Simulation summary

Task: estimate the hybrid DFT (HSE06) result for indium replacing aluminum in Al$_{4}$CuPd$_{2}$ [P4/mmm] (sublattice concentration 1/16).
Answer: substitution energy 0.7 eV

Q: What does MACE-MPA-0 (machine-learned potential) give for W substituting for Mo in TiMoAl4 [I-4m2] (1 in 4)?
A: The substitution energy is 0.6 eV.

Q: What does hybrid DFT (HSE06) give for calcium replacing lanthanum (next to 4 La and 12 Pt) in Pt$_{8}$YLa$_{3}$ [Cm] (sublattice concentration 1/9) (remark: doubtful: it includes the strain energy of another functional's geometry)?
A: The substitution energy is 0.4 eV.

Q: What does DFT-PBEsol give for S substituting for N (3-fold site) in a sheet of W2N3 (1 in 21)?
A: The substitution energy is -1.7 eV.

Task: estimate the PET-OMat-S+D3(BJ) (machine-learned potential) result for bromine replacing sulfur (3-fold site) in Bi$_{4}$As$_{2}$S$_{3}$ [P$\bar{3}$m1] (sublattice concentration 1/12).
Answer: substitution energy -0.4 eV

Task: estimate the DFT (LDA) result for iridium replacing niobium in palmierite-type Nb$_{2}$Ba$_{3}$O$_{8}$ (sublattice concentration 1/4) (remark: doubtful: it includes the strain energy of another functional's geometry).
Answer: substitution energy 9.2 eV

Q: What does DFT (r2SCAN) give for lithium replacing titanium (15-fold site) in D88 pentatitanium trisilicide (sublattice concentration 1/20)?
A: The substitution energy is 1.7 eV.

Q: What does DFT-PBEsol give for selenium replacing tellurium in TlMgKSiTe$_{4}$ [I222] (sublattice concentration 1/16)?
A: The substitution energy is -0.5 eV.

Task: estimate the r2SCAN+rVV10 result for Co substituting for Bi in tetragonal scheelite BiVO4 [I41/a] (1 in 4).
Answer: substitution energy 2.9 eV

Q: What does AM05 give for Sr substituting for Ba in BaYBSe4 [P21/m] (1 in 8) (remark: doubtful: it includes the strain energy of another functional's geometry)?
A: The substitution energy is 0.4 eV.

Task: estimate the PET-OMat-S (machine-learned potential) result for Au substituting for Fe in WFe4Zn [F-43m] (1 in 16).
Answer: substitution energy 1.5 eV

Q: What does DFT-PBEsol give for manganese replacing chromium in CrMgRbF$_{6}$ [P312] (sublattice concentration 1/6)?
A: The substitution energy is 1.2 eV.